Simulation summary

Task: estimate the PBEsol result for ScGa2AlN4 (space group P-42m).
Answer: bulk modulus 177 GPa